Simulation summary

| Compound | Space group | Functional | Formation energy from the elements [eV per atom] |
|---|---|---|---|
| SnGe5 | P3m1 | PBEsol | 0.04 |